Calculated properties

Within PBEsol, the (100) surface of hafnium silicon selenide (HfSiSe) [P4/nmm] (film 3.6 angstroms in thickness) is found to have a surface energy per unit area of 1.17 J m⁻². Fluorine on the oxygen site (next to 2 Nb and 1 W) in Nb2O8VW [P2/m] (1 in every 16 substituted) was studied in r2SCAN, where its electronic density of states near the Fermi level (within about 0.4 eV) equals 0.362 states/eV per atom, its spin polarization near EF equals 19.89 %, its net μ_spin per cell equals 2.298 μ_B and its maximum local spin moment equals 1.154 μ_B. Within PW91, GeIrPtSi [Pmn21] is found to have a calculated band-gap energy of 0.00 eV. The (10-10) surface of PdNi [R-3m] (4.6 Å film) was studied in LDA, where its nearest-neighbor distance averaged over all atoms equals 2.400 Å, its geometric slab thickness excluding atomic radii equals 3.401 Å and its minimum interatomic distance equals 2.338 Å. Within PBEsol, CoFe4NiPt2 [Cm] is found to have a formation enthalpy of -0.09 eV atom⁻¹. Within LDA, the (11-20) surface of BaAlSi [P-6m2] (6.4 Å film) (remark: doubtful: it includes the strain energy of another functional's geometry) is found to have a surface energy per unit area of 0.97 J m⁻². rock-salt ZrN [Fm-3m] was studied in LDA (VWN), where its calculated band-gap energy equals 0.00 eV. Experimentally, it has a band gap of 0 eV (NaCl type, a metal, no gap). Within LDA, fluorite-type Al2Cu(111) surface (film 6.6 angstroms in thickness) is found to have an electron work function of 4.46 eV. MoRu(11-20) surface [P-6m2] (film 6.8 angstroms in thickness) was studied in optB88-vdW, where its electronic density of states near the Fermi level (within about 0.2 eV) equals 1.181 states/eV per atom. The (010) surface of BiInS3 [P21/m] (5.8 Å film) was studied in HSE06@PBE, where its electron affinity χ equals 3.99 eV. Within LDA, rock-salt gadolinium nitride(001) surface (film 12.2 angstroms in thickness) is found to have a maximum local spin moment of 6.810 μ_B. Silicon on the gallium site in cubic gallium nitride (1 in every 16 substituted) was studied in PBEsol (remark: doubtful), where its energy of substitution equals -0.04 eV.